Computed values

## monoclinic HfO<sub>2</sub>, Ti–Zr defect pair (TiHf–ZrHf), charge -2, spin 1, about C1 symmetry, nucleus: Hf with 7 O at 2.05 to 2.27 Å, 3.39 Å from the atom with the most spin
r²SCAN on HSE06 geometries results
remark: hardly checked against measurements for such a metal; the isotropic part lacks core polarization
¹⁷⁷Hf isotropic hyperfine parameter a<sub>iso</sub>: 1.96 MHz
¹⁷⁷Hf anisotropic hyperfine parameter b (A∥ = a + 2b): -0.13 MHz